Calculated properties

At the PBEsol level, the band of the Si-O stretch of OH bonded to Si and Zr (one mode per cell) at the reacting site after the step O-SiMe3* + ZrCl4 → O-ZrCl3* + SiMe3Cl (earlier: SiMe3(NMe2) binds at O-H and loses NMe2 as HNMe2) on hydroxylated α-cristobalite SiO₂(101) (single silanols, 4.9 OH/nm²) (cell area 1.6 nm²) (remark: not checked against measurements; the product may have lower forms; less sure, as it couples to atoms that were held) shows an infrared band strength per cell for out-of-plane polarisation of 21 km/mol.
At the PBEsol level, the band of the rock of CH3 bonded to C (the 2nd highest in wavenumber of 3 such; 2 modes per cell) at the reacting site before the step O-H* + O-SiH2(NHtBu)* → (O)2SiH2* + tBuNH2 (earlier: SiH2(NHtBu)2 binds at O-H and loses NHtBu as tBuNH2) on amorphous InGaZnO₄ with a surface OH density of 6.9 nm⁻² (cell area 1.2 nm²) (remark: not checked against measurements; one small patch, and a learned potential made the glass; rough, from few k-points) shows an in-plane IR intensity per cell (x + y) of 24 km/mol.
According to PBEsol, the band of the bend of NH bonded to two Si (the lower in wavenumber of 2 such; 3 modes per cell) at the reacting site before the step N-H* + HfBr4 → N-HfBr3* + HBr on β-Si₃N₄(0001) with NH₂ and NH coverages of 6.0 and 6.0 nm⁻² (cell area 1.5 nm²) (remark: not checked against measurements) has an infrared band strength per cell for out-of-plane polarisation of 18 km/mol.
At the PBEsol level, the band of the rock of SiH3 bonded to Ge (2 modes per cell) at the reacting site after the step SiH4(g) → SiH3* + H* (at neighbouring atoms of two dimers in one row (bare Si and bare Ge)) on clean Si(001)-(2×1) surface (cell area 2.4 nm²) (remark: not checked against measurements; the product may have lower forms) shows an infrared band strength per cell for out-of-plane polarisation of 0.4 km/mol.